Simulation summary

Formula & Space group & System & Theory & Remark & Energy relative to the ordered P3m1 structure [meV/atom] \\
\hline
MoSSe & P$\bar{3}$m1 & - & PBE+D3(BJ) & - & 2.851 \\
ordered SnS$_{0.5}$Se$_{1.5}$ & P$\bar{3}$m1 & 25% unlike-species pairs, P$\bar{3}$m1 ordering & PET-MAD-S 1.6+D3(BJ) (machine-learned potential) & - & 0.535 \\
ordered WS$_{0.5}$Se$_{1.5}$ & P$\bar{3}$m1 & 5% unlike-species pairs, P$\bar{3}$m1 ordering & LDA (VWN) & doubtful: it includes the strain energy of another functional's geometry & 1.146 \\
ordered WS$_{1.5}$Se$_{0.5}$ & P$\bar{6}$m2 & 20% unlike-species pairs, P$\bar{6}$m2 ordering & GFN1-xTB (tight binding) & doubtful: it relaxed to a cell whose proportions differ from the given one's by over 8% & 2.246 \\